Computed values

Pd<sub>3</sub>Tl<sub>2</sub>SeS [R3m, #160] was studied in PBEsol+DMFT, where its maximum PM-phase persistent d-shell moment equals 0.041 Bohr magnetons, its largest instantaneous d-electron local moment equals 0.786 Bohr magnetons and its m*/m<sub>band</sub> equals 1.044.

Ge<sub>5</sub>Si<sub>4</sub>C<sub>3</sub> [Pm, #6] ([001], [010] shear strain component = +1.8%) was studied in r2SCAN, where its calculated band-gap energy equals 0.00 eV.